Simulation summary

PBEsol gives the (100) facet of Ag$_2$BaS$_2$SiTe$_2$ (space group C2) (14.2 Å slab) (remark: doubtful: the cells may differ in a second way, such as a distortion that only some of them made, so their differences needn't come from the stated change) a surface energy of 0.20 J/m².